Calculated properties

With r2SCAN, we obtain for BaPoO3 (space group Pnma) an average volume per atom of 19.8 Å^3/atom.
Calculations on 2H-plumbous iodide(0001) surface with r²SCAN+rVV10 yield a surface energy of 0.09 J/m^2.
As measured, CoAl (Pm-3m) has a formation enthalpy of -26.4 kcal/mol (CsCl type). Calculations on B2 CoAl (space group Pm-3m) with r2SCAN yield an E_f of -0.54 eV atom⁻¹.
With r2SCAN, we obtain for KScCl₂F₂ (space group P4/mmm, No. 123) an average volume per atom of 22.5 Å^3/atom.
With r2SCAN, we obtain for LaAlGe (lanthanum aluminum germanide) (space group I4₁md, No. 109) an E_f of -0.81 eV atom⁻¹.
Calculations on WSi2O7 (space group P2) with r²SCAN+rVV10 yield a net magnetic moment μ of 0.00 μ_B/atom.
Calculations on the (10-14) surface of KTiS2 (space group R-3m) with PBE yield a surface energy of 0.17 J/m^2.
Calculations on Ti₂Os(105) surface (space group I4/mmm, No. 139) with PBE yield a surface energy of 2.29 J/m^2.